With r2SCAN meta-GGA, we obtain for Li9Sn2Si in Pm (element: Li) a binding energy of the most weakly bound Li atom of 0.62 eV, a deintercalation potential of the least strongly bound Li atom of 0.62 V, a partial atomic volume of the most easily extracted lithium atom of -0.2 Å3 and a change in total magnetization of the cell upon extraction of one lithium atom of 0.00 Bohr magnetons.